{"compound": "hydroxylated β-Ga₂O₃(010) surface with 5.8 terminal and 5.8 bridging OH groups per nm²", "system": "O atom (in CHO2; bonded to C; accepting an H bond from O) of reacted HCOOH (split into CHO2 (on Ga) and H (on O)), 0.73 nm⁻² coverage", "method": "HSE06 ΔSCF on r²SCAN+rVV10 geometries", "remark": "not checked against measurements; other products may be lower", "O 1s core-level shift (CLS) from the line of O bound to C in gas-phase HCOOH [eV]": -1.75}
{"compound": "a-HfO₂/ML-WSe₂", "system": "O atom (bonded to 4 Hf at 2.10 to 2.40 Å; 2.5 Å from the defect's centre; 3.1 Å into the amorphous HfO2 from the interface) at an O vacancy (charge 0; 4.2 Å into the amorphous HfO2 from the interface) in a stack", "method": "PBEsol ΔSCF on HSE06+D3(BJ) geometries", "remark": "atoms' shifts narrowly missed their lab check; one small model of the interface", "O 1s BE shift vs. the same atom without the defect [eV]": 0.06, "initial-state contribution to the O 1s core-level shift relative to the same atom without the defect [eV]": 0.15, "O 1s chemical shift due to final-state effects, relative to the same atom in the defect-free system [eV]": -0.09}
{"compound": "amorphous ZrO2 on amorphous Al2O3", "system": "O atom (bonded to 1 Al at 1.96 Å and 2 Zr at 1.99 to 2.13 Å; 2.3 Å from the defect's centre; 0.9 Å into the amorphous ZrO2 from the interface) at an O vacancy (charge 0; 1.1 Å into the amorphous Al2O3 from the interface) in a stack", "method": "PBEsol ΔSCF on HSE06 geometries", "remark": "atoms' shifts narrowly missed their lab check; one small model of the interface", "O 1s BE shift vs. the same atom without the defect [eV]": 0.14, "initial-state contribution to the O 1s core-level shift relative to the same atom without the defect [eV]": 0.09, "O 1s chemical shift due to final-state effects, relative to the same atom in the defect-free system [eV]": 0.05}
{"compound": "a-Al₂O₃/a-InGaZn₄O₇ stack", "system": "O atom (bonded to 3 Al at 1.73 to 1.82 Å; 3.3 Å from the defect's centre; 4.1 Å into the amorphous Al2O3 from the interface) at an O vacancy with 2 N in place of 2 O beside it (charge +5; spin moment 1 μB; 0.9 Å into the amorphous Al2O3 from the interface) in a stack", "method": "r²SCAN ΔSCF on HSE06 geometries", "remark": "atoms' shifts narrowly missed their lab check; one small model of the interface; the mean of any spin-split line; includes a wider rearrangement of the stack; atoms move off their sites", "EB − ⟨EB⟩ for O 1s (average taken inside the amorphous Al₂O₃ without the defect) [eV]": 1.61}
{"compound": "a-InGaZnO (In:Ga:Zn = 2:3:1)", "system": "O atom (neighbours Ga at 1.82 Å (which has 5 O), Ga at 1.86 Å (5 O), In at 2.07 Å (5 O); 3.01 Å from the defect) at an O vacancy (charge 0; the missing O was bonded to 1 In and 2 Ga; nearest metals Ga at 1.6 Å, Ga at 1.6 Å, In at 2.3 Å, Ga at 3.5 Å and Ga at 3.8 Å)", "method": "LAK ΔSCF on r²SCAN geometries", "remark": "not checked against measurements; a learned potential made the glass", "EB(O 1s) − ⟨EB(O 1s, defect-free film)⟩ [eV]": -0.36}
{"compound": "a-In-Zn-O (cation ratio In:Zn = 1:1)", "system": "O atom (neighbours In at 2.05 Å (which has 4 O), In at 2.06 Å (5 O), In at 2.15 Å (6 O); 3.3 Å from the defect) at an O vacancy (charge +2; the missing O was bonded to 4 In; nearest metals In at 2.3 Å, In at 2.5 Å, In at 2.7 Å, In at 2.8 Å and Zn at 3.1 Å)", "method": "LAK ΔSCF on r²SCAN geometries", "remark": "not checked against measurements; a learned potential made the glass; includes a lasting rearrangement of the glass; without the cell's charged background, about 0.2 eV higher per unit of positive charge", "EB(O 1s) − ⟨EB(O 1s, defect-free film)⟩ [eV]": 0.29}
{"compound": "a-InGaZnO (In:Ga:Zn = 10:1:1)", "system": "hydroxyl's O at an O vacancy holding two H (charge +2)", "method": "HSE06 ΔSCF on r²SCAN geometries", "remark": "a learned potential made the glass; without the cell's charged background, about 0.2 eV higher per unit of positive charge; some sites include a lasting rearrangement of the glass", "O 1s BE shift vs. the defect-free film's O mean (average of 7 sites) [eV]": 1.56, "XPS binding-energy shift of O 1s from the oxygen average in the defect-free film (lowest value among 7 sites) [eV]": 1.16, "highest O 1s core-level shift among 7 sites, relative to the mean O 1s binding energy of the defect-free film [eV]": 1.82}
{"compound": "monoclinic ZrO₂", "system": "(Fᵢ–Ga_Zr) defect complex, charge -2, on the O site with 3 Zr at 2.05 to 2.16 Å, atom: O with 1 Ga at 1.91 Å, 2 Zr at 2.07 to 2.08 Å and 1 F at 2.38 Å, 1.9 Å from the defect", "method": "HSE06 ΔSCF on r²SCAN geometries", "remark": "such values missed their lab check", "ΔEB(O 1s) relative to the same site in the perfect lattice [eV]": -0.36, "O 1s core-level binding energy shift relative to the average over O sites in the perfect crystal [eV]": -0.61}
{"compound": "a-In-Zn-O (cation ratio In:Zn = 5:1)", "system": "O atom (neighbours In at 2.11 Å (which has 5 O), In at 2.12 Å (5 O), In at 2.23 Å (6 O), In at 2.27 Å (6 O); 3.8 Å from the defect) at an O vacancy (charge +2; the missing O was bonded to 3 In; nearest metals In at 1.9 Å, In at 2.1 Å, In at 3.0 Å, In at 3.6 Å and In at 3.7 Å)", "method": "r²SCAN ΔSCF", "remark": "not checked against measurements; a learned potential made the glass; includes a lasting rearrangement of the glass; without the cell's charged background, about 0.2 eV higher per unit of positive charge", "EB(O 1s) − ⟨EB(O 1s, defect-free film)⟩ [eV]": -0.10}
{"compound": "monoclinic HfO2(001) on amorphous SiO2", "system": "O atom (bonded to 1 Al at 1.81 Å and 2 Hf at 2.16 to 2.33 Å; bonded to the added Al; 1.9 Å into the monoclinic HfO2 from the interface) at an O vacancy with 2 Al in place of 2 Hf beside it (charge 0; 1.3 Å into the monoclinic HfO2 from the interface) in a stack", "method": "PBEsol ΔSCF on HSE06 geometries", "remark": "atoms' shifts narrowly missed their lab check; one small model of the interface", "EB(O 1s) − mean EB(O 1s, interior of defect-free monoclinic HfO₂) [eV]": -0.43, "O 1s core-level shift in the initial-state approximation, referenced to the average over interior sites of defect-free m-HfO₂ [eV]": -0.61, "final-state term of ΔEB(O 1s) relative to the mean EB inside defect-free monoclinic HfO₂ [eV]": 0.18}
{"compound": "fluorinated anatase TiO₂(101) bearing F at 5.2 terminal and 5.2 bridging sites per nm²", "system": "O atom (in Cl2MoO2; bonded to Mo) of reacted MoO2Cl2 (turned into Cl2FMoO2 (with F from the slab, on F and Ti)), 0.86 nm⁻² coverage", "method": "PBEsol ΔSCF on r²SCAN+rVV10 geometries", "remark": "not checked against measurements; other products may be lower", "O 1s core-level shift (CLS) from the line of O bound to Mo in gas-phase MoO₂Cl₂ [eV]": 0.01}
{"compound": "zircon-type ZrSiO₄", "system": "(Hᵢ–F_O) defect complex, charge 0, atom: O with 1 Si at 1.65 Å and 2 Zr at 2.11 to 2.17 Å, 2.2 Å from the defect", "method": "r²SCAN ΔSCF", "remark": "such values missed their lab check", "O 1s core-level shift (CLS) referenced to the ideal bulk crystal [eV]": -0.49, "initial-state contribution to the O 1s core-level shift relative to the perfect crystal [eV]": -0.38, "final-state contribution to the O 1s core-level shift relative to the perfect crystal [eV]": -0.11}
{"compound": "TiN(111)/orthorhombic Hf₀.₅Zr₀.₅O₂/TiN(111) stack", "system": "O atom (bonded to 3 Ti at 2.06 to 2.54 Å and 2 Hf at 2.17 to 2.27 Å; 2.6 Å from the defect's centre; 1.5 Å outside the electrode's outer plane that the polarization points away from) at interstitial H (1.8 Å into the orthorhombic Hf0.5Zr0.5O2 from the electrode's outer plane that the polarization points away from) in a stack", "method": "LAK ΔSCF on r²SCAN geometries", "remark": "atoms' shifts narrowly missed their lab check; one small model of the interface; the stack's own moments are left out; the shift's zero is unsure by a few tenths of an eV", "ΔBE O 1s vs. the mean reference line at 3 to 5.5 Å from the metal in pristine o-Hf₀.₅Zr₀.₅O₂ [eV]": -0.38}
{"compound": "a-In-Ga-O (cation ratio In:Ga = 1:1)", "system": "O atom (of a hydroxyl; neighbours In at 2.18 Å (which has 4 O), In at 2.24 Å (6 O), Ga at 2.24 Å (5 O); H at 0.976 Å; 0.98 Å from the defect) at interstitial H (charge -1; as a hydroxyl; nearest metals In at 2.4 Å, Ga at 2.6 Å, In at 2.8 Å, Ga at 3.1 Å and Ga at 3.3 Å)", "method": "LAK ΔSCF on r²SCAN geometries", "remark": "a learned potential made the glass; metals trap two of the electrons, and in HSE06 such forms are almost never as stable as charge +1; without the cell's charged background, about 0.2 eV higher per unit of positive charge", "EB(O 1s) − ⟨EB(O 1s, defect-free film)⟩ [eV]": 1.44}
{"compound": "a-In-Ga-O (cation ratio In:Ga = 2:1)", "system": "O atom (neighbours Ga at 1.92 Å (which has 3 O), In at 2.19 Å (6 O), In at 2.21 Å (5 O), In at 2.42 Å (6 O); 2.7 Å from the defect) at an O vacancy (charge 0; the missing O was bonded to 2 In and 2 Ga; nearest metals Ga at 1.6 Å, Ga at 1.7 Å, In at 2.6 Å, In at 2.8 Å and Ga at 3.4 Å)", "method": "r²SCAN ΔSCF", "remark": "not checked against measurements; a learned potential made the glass; includes a lasting rearrangement of the glass", "EB(O 1s) − ⟨EB(O 1s, defect-free film)⟩ [eV]": 0.55}
{"compound": "a-Ga-Zn-O (cation ratio Ga:Zn = 1:2)", "system": "O atom (neighbours Ga at 1.86 Å (which has 4 O), Ga at 1.91 Å (3 O), Zn at 1.99 Å (4 O); 2.02 Å from the defect) at an O vacancy (charge 0; the missing O was bonded to 1 Ga and 3 Zn; nearest metals Ga at 1.4 Å, Zn at 2.0 Å, Zn at 2.4 Å, Zn at 2.5 Å and Ga at 3.4 Å)", "method": "LAK ΔSCF on r²SCAN geometries", "remark": "not checked against measurements; a learned potential made the glass; includes a lasting rearrangement of the glass", "EB(O 1s) − ⟨EB(O 1s, defect-free film)⟩ [eV]": -0.36}
{"compound": "a-In-Ga-O (cation ratio In:Ga = 1:2)", "system": "O atom (of those within 4 Å) whose 1s level changes most at an O vacancy holding two H (charge 0)", "method": "HSE06 ΔSCF on r²SCAN geometries", "remark": "not checked against measurements; a learned potential made the glass; some sites include a lasting rearrangement of the glass", "O 1s BE shift vs. the defect-free film's O mean (average of 8 sites) [eV]": -0.25, "XPS binding-energy shift of O 1s from the oxygen average in the defect-free film (lowest value among 8 sites) [eV]": -0.99, "highest O 1s core-level shift among 8 sites, relative to the mean O 1s binding energy of the defect-free film [eV]": 0.60, "1σ spread of the O 1s core-level binding-energy shift over 8 sites [eV]": 0.49}
{"compound": "a-In-Zn-O (cation ratio In:Zn = 1:5)", "system": "O atom (of those within 4 Å) whose 1s level changes most at an O vacancy holding one H (charge -1; with two electrons trapped on metals)", "method": "LAK ΔSCF on r²SCAN geometries", "remark": "not checked against measurements; a learned potential made the glass; without the cell's charged background, about 0.2 eV higher per unit of positive charge; most sites may ionize in a larger cell; some sites include a lasting rearrangement of the glass; most sites are probably less stable than at charge +1", "O 1s BE shift vs. the defect-free film's O mean (average of 19 sites) [eV]": -0.41, "XPS binding-energy shift of O 1s from the oxygen average in the defect-free film (lowest value among 19 sites) [eV]": -0.84, "highest O 1s core-level shift among 19 sites, relative to the mean O 1s binding energy of the defect-free film [eV]": 0.20, "relative O 1s binding energy (O mean in the defect-free film set to zero), mean across the 4 sites with 2 In + 2 Zn coordination [eV]": -0.55, "relative O 1s binding energy (O mean in the defect-free film set to zero), mean across the 7 sites with 1 In + 3 Zn coordination [eV]": -0.35, "mean O 1s core-level binding-energy shift over the 6 sites bonded to 4 Zn (relative to the O mean in the defect-free film) [eV]": -0.32}
{"compound": "a-InGaZnO (In:Ga:Zn = 3:1:1)", "system": "O atom (neighbours Ga at 1.86 Å (which has 4 O), Ga at 2.09 Å (4 O), In at 2.17 Å (6 O), In at 2.33 Å (6 O); 2.36 Å from the defect) at an O vacancy (charge 0; the missing O was bonded to 1 In and 2 Ga; nearest metals In at 1.5 Å, Ga at 1.6 Å, Ga at 2.4 Å, Zn at 2.7 Å and In at 3.4 Å)", "method": "LAK ΔSCF on r²SCAN geometries", "remark": "not checked against measurements; a learned potential made the glass", "EB(O 1s) − ⟨EB(O 1s, defect-free film)⟩ [eV]": 0.53}
{"compound": "amorphous Al2O3 on amorphous In3GaZn2O8", "system": "O atom (bonded to 1 H at 0.99 Å and 2 Al at 1.79 to 1.86 Å; bonded to the added H; 0.4 Å into the amorphous In3GaZn2O8 from the interface) at C on O's site with added H (charge +7; 0.6 Å into the amorphous In3GaZn2O8 from the interface) in a stack", "method": "r²SCAN ΔSCF on HSE06 geometries", "remark": "atoms' shifts narrowly missed their lab check; one small model of the interface; includes a wider rearrangement of the stack; an unsure alignment; atoms move off their sites", "EB − ⟨EB⟩ for O 1s (average taken inside the amorphous In₃GaZn₂O₈ without the defect) [eV]": 3.06}
{"compound": "clean p(2×2)-reconstructed Si₀.₅Ge₀.₅(100) surface with asymmetric dimers", "system": "O atom (bonded to O, and to Ge of the surface) of intact adsorbed O2, 0.82 nm⁻² coverage", "method": "PBEsol ΔSCF on r²SCAN+rVV10 geometries", "remark": "not checked against measurements; one random arrangement of the alloy; at best metastable, as a reacted form is lower; less sure, as electrons probably drifted into a level that the hole pulls down", "XPS chemical shift of O 1s vs. O bonded to 2 H in H₂O(g) [eV]": -3.85}
{"compound": "MgO with a hydroxylated (111) face carrying bridging OH at an areal density of 13.1 nm⁻²", "system": "O atom (in C5H5MgO3; bonded to 2 O) of the adsorbed product of the step O-Mg(C5H5)* + O3 → O-Mg(C5H5O3)* (earlier: MgCp2 binds at O-H and loses Cp as CpH), 1.09 nm⁻² coverage", "method": "HSE06 ΔSCF on r²SCAN+rVV10 geometries", "remark": "not checked against measurements; the product may have lower forms; less sure, as electrons probably drifted into a level that the hole pulls down", "oxygen 1s core-level binding-energy shift relative to O bonded to 2 O in gaseous O₃ [eV]": -10.25}
{"compound": "F-terminated rutile SnO₂(110) (terminal F: 4.7 nm⁻², bridging F: 4.7 nm⁻²)", "system": "O atom (in Cl2MoO2; bonded to Mo) of reacted MoO2Cl2 (turned into Cl2FMoO2 (with F from the slab, on F and Sn)), 0.78 nm⁻² coverage", "method": "HSE06 ΔSCF on r²SCAN+rVV10 geometries", "remark": "not checked against measurements; other products may be lower", "O 1s core-level shift (CLS) from the line of O bound to Mo in gas-phase MoO₂Cl₂ [eV]": -0.42}
{"compound": "a-In-Ga-O (cation ratio In:Ga = 1:5)", "system": "O atom (neighbours Ga at 1.88 Å (which has 5 O), Ga at 1.96 Å (5 O), In at 2.19 Å (6 O), In at 2.33 Å (6 O)), non-defective cell, melt-quench realization 4", "method": "LAK ΔSCF on r²SCAN geometries", "remark": "not checked against measurements; a learned potential made the glass", "EB(O 1s) − ⟨EB(O 1s, defect-free film)⟩ [eV]": 0.00}
{"compound": "bixbyite In₂O₃", "system": "(W_In–C_O) defect complex, charge +1, on the In site with 6 O at 2.13 to 2.23 Å, atom: O with 1 W at 1.94 Å and 3 In at 2.26 to 2.39 Å, 1.9 Å from the defect", "method": "HSE06 ΔSCF on r²SCAN geometries", "remark": "such values missed their lab check", "O 1s core-level shift (CLS) referenced to the ideal bulk crystal [eV]": 0.95}
{"compound": "Si₂N₂O", "space_group": "Cmc2₁", "system": "Cu_Si center, charge -3, atom: O with 1 Si at 1.55 Å and 1 Cu at 2.03 Å, 2.0 Å from the defect", "method": "r²SCAN ΔSCF", "remark": "such values missed their lab check", "O 1s core-level shift (CLS) referenced to the ideal bulk crystal [eV]": -4.90, "initial-state contribution to the O 1s core-level shift relative to the perfect crystal [eV]": -4.32, "final-state contribution to the O 1s core-level shift relative to the perfect crystal [eV]": -0.58}
{"compound": "hydroxylated (0001) surface of α-Al₂O₃ with a bridging OH density of 15.3 nm⁻²", "system": "O atom (in a molecule with no bond to the surface; bonded to H and P; donating an H bond to O; one of 2 alike) of intact adsorbed BuPO3H2, 0.73 nm⁻² coverage", "method": "HSE06 ΔSCF on r²SCAN+rVV10 geometries", "remark": "not checked against measurements", "core-level O 1s binding-energy shift (relative to O bonded to H and P in gaseous BuPO3H2) [eV]": -2.73}
{"compound": "4H-SiC", "system": "(Oᵢ–Mg_Si) defect complex, 4H polytype, charge -2, on the Si site with 4 C at 1.88 to 1.89 Å and the C site with 4 Si at 1.88 to 1.90 Å, atom: O with 1 C at 1.42 Å, 1 Si at 1.60 Å and 1 Mg at 1.89 Å, part of the defect", "method": "HSE06 ΔSCF on r²SCAN geometries", "remark": "such values missed their lab check", "O 1s XPS chemical shift vs. O on the C site (q = +2) [eV]": -3.35}
{"compound": "bare Pd(111)", "system": "O atom (bonded to 3 Pd of the surface) of reacted O3 (split into O2 (on Pd) and O (on Pd)), coverage 0.95 per nm²", "method": "PBEsol ΔSCF on r²SCAN+rVV10 geometries", "remark": "not checked against measurements; other products may be lower", "O 1s XPS BE shift (ref. O bonded to O in O₃ gas, adsorbate-free surface WF added) [eV]": -6.57}
{"compound": "SiO₂/GaN(11̄00) interface", "system": "O atom (bonded to 1 Si at 1.60 Å and 1 Ga at 1.84 Å with an angle of 130°; 5.0 Å from the defect's centre; 0.9 Å into the amorphous SiO2 from the interface) at an N vacancy (charge +1; 3.4 Å into the GaN from the interface) in a stack", "method": "r²SCAN ΔSCF on HSE06 geometries", "remark": "atoms' shifts narrowly missed their lab check; one small model of the interface", "O 1s BE shift vs. the same atom without the defect [eV]": 0.56}
{"compound": "a-InGaZnO (In:Ga:Zn = 1:4:1)", "system": "O atom (neighbours Ga at 1.87 Å (which has 5 O), Ga at 1.92 Å (5 O), In at 2.10 Å (5 O)), non-defective cell, melt-quench realization 8", "method": "HSE06 ΔSCF on r²SCAN geometries", "remark": "not checked against measurements; a learned potential made the glass", "EB(O 1s) − ⟨EB(O 1s, defect-free film)⟩ [eV]": -0.28}
{"compound": "ZrO2/SiO2 on Si(001)", "system": "O atom (bonded to 2 Si at 1.63 to 1.64 Å with an angle of 166°; 2.8 Å from the defect's centre; 2.8 Å into the amorphous SiO2 from the Si/SiO2 interface at the channel's upper face) at interstitial H (charge 0; spin moment 1 μB; 1.3 Å into the amorphous SiO2 from the Si/SiO2 interface at the channel's upper face) in a stack", "method": "r²SCAN ΔSCF on HSE06 geometries", "remark": "atoms' shifts narrowly missed their lab check; one small model of the interface; the mean of any spin-split line", "O 1s BE shift vs. the same atom without the defect [eV]": -0.04}